With ωB97M-V/SMD//B3LYP-D4, we obtain for the aqueous cleavage of the Si-O bond of Si(C3H7)(OH)2-OSiH3 (a cluster model of a low-k film or a silane's monolayer) by HF (microsolvated by 3 extra waters, 1 mol/L etchant, associative route) (remark: this method missed its lab check; in ωB97M-V/SMD it lies below a neighboring minimum, so is no barrier from that side) a Gibbs free energy change from the isolated reactants to the second transition state (hydrogen transfer) at 25 °C of 50.5 kJ/mol and a ΔG(separated reactants → Si-O cleavage TS3) at 25 °C of 44.8 kJ/mol. With LC-ωPBE-D3(BJ)/SMD//B3LYP-D4, we obtain for the aqueous cleavage of the In-O bond of In(OH)2(H2O)-OGa(OH)2(H2O) (a cluster model of an oxide of In, Ga, Zn or Sn, such as IGZO or ITO) by oxalic acid (3 further explicit waters, etchant at 1 mol/L, a path on which the metal first binds the new group) (remark: this method missed its lab check; no saddle was found, so a constrained structure stands in for it; includes the metal's uptake of water; the metal may hold too few waters; forms with a further bridge, which can be much lower, were left out) a free energy of the second transition state (formation of the In–O bond) relative to the isolated reactants at 25 °C of -47.9 kJ/mol. With LC-ωPBE-D3(BJ)/SMD//B3LYP-D4, we obtain for the aqueous cleavage of the Ge-O bond of Ge(OH)3-OGeH3 (a cluster model of GeO2) by HF (3 further explicit waters, etchant at 1 mol/L, associative path) (remark: this method missed its lab check; in ωB97M-V/SMD it lies below a neighboring minimum, so is no barrier from that side) a Gibbs free energy change from the isolated reactants to the second transition state (hydrogen transfer) at 25 °C of 17.9 kJ/mol. With PBE0-D3(BJ)/SMD//B3LYP-D4, we obtain for Si-H bond cleavage in SiH(GeH$_{3}$)F-H (SiGe cluster model) by aqueous OH⁻ (microsolvated by 3 extra waters, 1 mol/L etchant, associative route) (remark: this method missed its lab check; no saddle was found, so a constrained structure stands in for it) a Gibbs energy of the Si–H cleavage transition state (TS2) at 25 °C measured from the reactants at infinite separation of 29.6 kJ/mol. Calculations on Ge-H bond oxidation by aqueous HO$_{2}$⁻ (SiGe cluster model Ge(SiH$_{3}$)F$_{2}$-H) (3 more waters included explicitly, 1 mol dm⁻³ etchant, oxidation proceeds stepwise) with ωB97M-V/SMD//B3LYP-D4 (remark: this method missed its lab check; probably too high, as this functional overestimates saddles with a long O-O bond) yield a ΔG(TS2) vs. separated reactants (H–O forming, Ge–H and O–O breaking, 25 °C) of 83.0 kJ/mol. With ωB97M-V/C-PCM//B3LYP-D4, we obtain for the aqueous cleavage of the Si-O bond of SiF2-O in the ring SiF2O(SiH2O) (a cluster model of strained SiO2) by water (+3 explicit H2O, pure H2O, associative) (remark: this method missed its lab check; in ωB97M-V/SMD it lies below a neighboring minimum, so is no barrier from that side) a Gibbs free energy change from the isolated reactants to the second transition state (hydrogen transfer) at 25 °C of -28.4 kJ/mol and a Gibbs free energy change from the isolated reactants to the third transition state (coupled Si-O cleavage and H transfer) at 25 °C of -36.2 kJ/mol. With ωB97M-V/C-PCM//B3LYP-D4, we obtain for the splitting of the silicon model compound SiH(SiH$_{3}$)(OH)-SiH$_{3}$ at the Si-Si bond by the F⁻ anion in water (microsolvated by 3 extra waters, 1 mol/L etchant, associative route) (remark: this method missed its lab check; no saddle was found, so a constrained structure stands in for it) a Gibbs energy change from the separated reactants to transition state 2 (Si–Si bond scission) at 25 °C of 46.5 kJ/mol. With ωB97M-V/C-PCM//B3LYP-D4, we obtain for the aqueous-phase reaction of Ge(OH)$_{3}$-OH with HF and H$_{3}$O⁺ that breaks the Ge–O bond (associative mechanism, 3 additional explicit waters, preformed etchant complex at 1 mol/L) (remark: this method missed its lab check; in ωB97M-V/SMD it lies below a neighboring minimum, so is no barrier from that side) a Gibbs free energy change from the isolated reactants to the second transition state (hydrogen transfer) at 25 °C of 11.3 kJ/mol. With ωB97M-V/SMD//B3LYP-D4, we obtain for the Ga-P bond-breaking step in wet etching of GaP (modeled by the Ga(OH)$_{2}$(H$_{2}$O)-PH$_{2}$ cluster) by liquid water (model with 3 extra explicit waters, bond hydrolysis in pure water) (remark: this method missed its lab check; in ωB97M-V/SMD it lies below a neighboring minimum, so is no barrier from that side; includes the metal's uptake of water; the metal may hold too few waters) a Gibbs energy of the Ga–P cleavage transition state (TS2) at 25 °C measured from the reactants at infinite separation of 5.6 kJ/mol. With ωB97M-V/SMD//B3LYP-D4, we obtain for Si-Si scission by H2O(l) (Si model cluster: SiH(SiH$_{3}$)$_{2}$-SiH$_{3}$) (direct pathway with no adduct intermediate, in pure water, 3 extra water molecules treated explicitly) (remark: this method missed its lab check; in ωB97M-V/SMD it lies below a neighboring minimum, so is no barrier from that side) a Gibbs free energy change from the isolated reactants to the second transition state (involving 2 H transfers) at 25 °C of 129.6 kJ/mol. With ωB97M-V/C-PCM//B3LYP-D4, we obtain for the cleavage of the Si-O bond in the hydrogen silsesquioxane model cluster SiH(OSiH$_{3}$)$_{2}$-OSiH$_{3}$ by aqueous HF (microsolvated by 3 extra waters, 1 mol/L etchant, associative route) (remark: this method missed its lab check; in ωB97M-V/SMD it lies below a neighboring minimum, so is no barrier from that side) a Gibbs free energy change from the isolated reactants to the second transition state (hydrogen transfer) at 25 °C of 52.7 kJ/mol. Calculations on the breaking of the zinc–oxygen bond by aqueous H$_{2}$PO$_{4}$⁻ in the Zn(OH)(H$_{2}$O)$_{2}$–OZn(OH)(H$_{2}$O)$_{2}$ cluster model of indium, gallium, zinc or tin oxide (for example IGZO or ITO) (extra explicit waters: 3, etchant: 1 M, path: new group binds to the metal first) with LC-ωPBE-D3(BJ)/SMD//B3LYP-D4 (remark: this method missed its lab check; no saddle was found, so a constrained structure stands in for it; includes the metal's uptake of water; the metal may hold too few waters; forms with a further bridge, which can be much lower, were left out) yield a free energy of the second transition state (formation of the Zn–O bond) relative to the isolated reactants at 25 °C of -18.8 kJ/mol. Calculations on the aqueous cleavage of the Si-O bond of Si(OSiH3)2(OCH3)-OSiH3 (a cluster model of SiO2) by water (3 further explicit waters, in pure water, associative path) with ωB97M-V/C-PCM//B3LYP-D4 (remark: this method missed its lab check; in ωB97M-V/SMD it lies below a neighboring minimum, so is no barrier from that side) yield a Gibbs free energy change from the isolated reactants to the second transition state (hydrogen transfer) at 25 °C of 87.8 kJ/mol, a free energy of the third activated complex (H transfer) relative to the sum of the individual reactant free energies at 25 °C of 82.1 kJ/mol and a fourth transition-state free energy with respect to infinitely separated reactants (silicon–oxygen bond cleavage, 25 °C) of 72.6 kJ/mol. With DLPNO-CCSD(T)/CBS//B3LYP-D4 plus ωB97M-V/SMD solvation, we obtain for Si–Si bond breaking by HF attack on Si(SiH$_{3}$)$_{2}$F-SiH$_{3}$ in water (cluster model for Si) (microsolvated by 3 extra waters, 1 mol/L etchant, associative route) (remark: this method missed its lab check; the vibrations don't confirm a saddle) a ΔG‡ measured from the separated reactants at 25 °C (TS2: Si–Si scission and H transfer) of 105.0 kJ/mol. With ωB97M-V/SMD//B3LYP-D4, we obtain for the aqueous cleavage of the Si-Ge bond of SiH(GeH3)(SiH3)-GeH3 (a cluster model of SiGe) by water (3 further explicit waters, in pure water, associative path) (remark: this method missed its lab check; no saddle was found, so a constrained structure stands in for it) a Gibbs energy of the Si–Ge cleavage transition state (TS2) at 25 °C measured from the reactants at infinite separation of 121.3 kJ/mol. Calculations on the Si-N cleavage reaction in the SiN_x wet etch by aqueous HF (model cluster Si(NH$_{2}$)(OH)$_{2}$-N(SiH$_{3}$)$_{2}$) (microsolvated by 3 extra waters, 1 mol/L etchant, associative route) with PBE0-D3(BJ)/SMD//B3LYP-D4 (remark: this method missed its lab check; in ωB97M-V/SMD it lies below a neighboring minimum, so is no barrier from that side) yield a Gibbs free energy change from the isolated reactants to the second transition state (hydrogen transfer) at 25 °C of 33.6 kJ/mol and a free energy at 25 °C of the third activated complex (2 hydrogen transfers) with the separated reactants taken as zero of 37.6 kJ/mol. Calculations on the breaking of the silicon-hydrogen bond in Si(GeH$_{3}$)$_{2}$(OH)-H (a molecular model of SiGe) by the F⁻ ion in water (microsolvated by 3 extra waters, 1 mol/L etchant, associative route) with PBE0-D3(BJ)/SMD//B3LYP-D4 (remark: this method missed its lab check; no saddle was found, so a constrained structure stands in for it) yield a Gibbs energy of the Si–H cleavage transition state (TS2) at 25 °C measured from the reactants at infinite separation of 89.3 kJ/mol. Calculations on the aqueous cleavage of the Si-O bond of Si(OSiH3)2(OH)-OSiH3 (a cluster model of SiO2) by two HF (3 further explicit waters, etchant at 1 mol/L, its parts already together, associative path) with LC-ωPBE-D3(BJ)/SMD//B3LYP-D4 (remark: this method missed its lab check; in ωB97M-V/SMD it lies below a neighboring minimum, so is no barrier from that side) yield a Gibbs free energy change from the isolated reactants to the second transition state (hydrogen transfer) at 25 °C of 50.8 kJ/mol and a ΔG(separated reactants → Si-O cleavage TS3) at 25 °C of 51.6 kJ/mol. With ωB97M-V/C-PCM//B3LYP-D4, we obtain for water attack on SiF$_{3}$-H with Si–H bond rupture in aqueous media (+3 explicit H2O, pure H2O, associative) (remark: this method missed its lab check; in ωB97M-V/SMD it lies below a neighboring minimum, so is no barrier from that side) a Gibbs free energy change from the isolated reactants to the second transition state (hydrogen transfer) at 25 °C of 14.0 kJ/mol. With r²SCAN-D4/SMD//B3LYP-D4, we obtain for the aqueous cleavage of the Ge-O bond of Ge(OH)3-OSiH3 (a cluster model of SiGe's oxide) by HF2⁻ with NH4⁺ (associative mechanism, 3 additional explicit waters, preformed etchant complex at 1 mol/L) (remark: this method missed its lab check; in ωB97M-V/SMD it lies below a neighboring minimum, so is no barrier from that side) a Gibbs free energy change from the isolated reactants to the second transition state (hydrogen transfer) at 25 °C of 3.8 kJ/mol. Calculations on H$_{3}$O⁺-assisted hydrolysis of Ga(OH)$_{2}$(H$_{2}$O)–PH$_{2}$ (a cluster mimicking GaP) at the Ga–P bond in water (1 further explicit water, etchant at 1 mol/L, hydrolysis) with ωB97M-V/SMD//B3LYP-D4 (remark: this method missed its lab check; in ωB97M-V/SMD it lies below a neighboring minimum, so is no barrier from that side; includes the metal's uptake of water; the metal may hold too few waters; with so few waters the separated reactants lie too high, so the etchant seems too reactive) yield a Gibbs energy of the Ga–P cleavage transition state (TS2) at 25 °C measured from the reactants at infinite separation of -10.2 kJ/mol. Calculations on the aqueous SiH(SiH$_{3}$)$_{2}$–Cl + F⁻ reaction (Si–Cl scission, cluster model of Si after halogen etching) (microsolvated by 3 extra waters, 1 mol/L etchant, associative route) with DLPNO-CCSD(T)/CBS//B3LYP-D4 plus ωB97M-V/SMD solvation (remark: this method missed its lab check; no saddle was found, so a constrained structure stands in for it) yield a Gibbs energy of the Si–Cl cleavage transition state (TS2) at 25 °C measured from the reactants at infinite separation of 1.9 kJ/mol. With LC-ωPBE-D3(BJ)/SMD//B3LYP-D4, we obtain for the oxidation of Ge(SiH$_{3}$)F$_{2}$–SiH$_{3}$ (SiGe model cluster) at the Ge–Si bond by CH3COOOH(aq) (3 more waters included explicitly, 1 mol dm⁻³ etchant, oxidation proceeds stepwise) (remark: this method missed its lab check; no saddle was found, so a constrained structure stands in for it) a Gibbs energy of the Ge–Si cleavage transition state (TS2) at 25 °C measured from the reactants at infinite separation of 79.2 kJ/mol. Calculations on acid hydrolysis of the Si–N bond in the silicon nitride cluster model Si(NHSiH$_{3}$)$_{2}$(NH$_{2}$)-NH$_{2}$ by H$_{3}$O⁺ in aqueous solution (microsolvated by 3 extra waters, 1 mol/L etchant, associative route) with r²SCAN-D4/SMD//B3LYP-D4 (remark: this method missed its lab check; in ωB97M-V/SMD it lies below a neighboring minimum, so is no barrier from that side) yield a Gibbs free energy change from the isolated reactants to the second transition state (hydrogen transfer) at 25 °C of -15.7 kJ/mol.